DFT results

Within DFT (r2SCAN), trigonal Mg2SiO4 (P-3m1) (+3.6% uniaxial deformation along [11-20], cell otherwise fixed) is found to have an average nearest-neighbor distance ⟨d_NN⟩ of 1.774 Å, a minimum distance from O to its nearest neighbors of 1.619 Å and a largest O–ligand distance in the first coordination shell of 1.659 Å.

ReAg8 (I4/mmm) (on the lattice of RePt8) was studied in DFT (r2SCAN), where its average nearest-neighbor distance ⟨d_NN⟩ equals 2.771 Å and its avg. NN distance at the Ag site (12 neighbors) equals 2.781 Å.